First-principles data

Ag3Sn (Pmm2, No. 25) by HSE06 -> computed band-gap energy 0.00 eV [experiment: Ag3Sn (Pmmn): band gap 0 eV (a metal, no gap)]